DFT results

interstitial C at the coincidence interface of B20 CoSi(001) with O-terminated α-quartz SiO2(0001), most stable site, one solute atom per 1.54 nm², matched at 8:7 surface cells, rotated by 0°, SiO2 strained by 2.9% and 1.8%
functional: r²SCAN
remark: an idealized interface, with no sites tried inside the SiO2; the partner has distorted; may not be fully relaxed; the host has moments that may be an artifact; the interface was relaxed in a higher electronic state
solute-to-nearest-Co distance for the C solute: 1.83 Å
solute-to-nearest-Si distance for the C solute: 1.84 Å
Bader partial charge of the C impurity atom: -1.51 e
V_Vor(C solute): 9.0 Å³

interstitial C segregated to the CoAl(110)/3C-SiC(111) interface with Si termination of the SiC, energetically preferred site, 0.90 nm² of interface per solute atom, 8:11 surface cells matched at 12.4°, mismatch strain of 3.1% and -3.3% taken up by SiC
functional: r²SCAN
remark: an idealized interface, with no sites tried inside the SiC; the host has moments that may be an artifact; may not be fully relaxed; the interface was relaxed in a higher electronic state
solute-to-nearest-Co distance for the C solute: 1.80 Å
solute-to-nearest-Si distance for the C solute: 1.87 Å
solute-to-nearest-Al distance for the C solute: 2.06 Å
Bader partial charge of the C impurity atom: -2.26 e
Hirshfeld-projected local moment on the C impurity atom: 0.04 Bohr magnetons
V_Vor(C solute): 8.6 Å³